First-principles data

When Se_i in the a-Ti$_{0.50}$Si$_{0.50}$ layer of a contact to Si (site 1, coordination 2 Ti + 4 Si, sample 11) is calculated with r²SCAN (VASP, relaxed), the segregation energy from the bulk is -1.72 eV, the shift of the electron barrier is -0.0404 eV and the volume added by the dopant is 14.2 Å³.
When the P_Si point defect in layer 1 of Si$_{0.5}$Ge$_{0.5}$/a-Ti$_{0.50}$(Si,Ge)0.50 interface sample 16 (site 2, coordination environment: 2 Ti, 2 Ge, 1 Si) is calculated with r²SCAN (VASP, relaxed), the segregation energy from the bulk is -1.04 eV, the shift of the electron barrier is -0.176 eV and the volume added by the dopant is -0.940 Å³.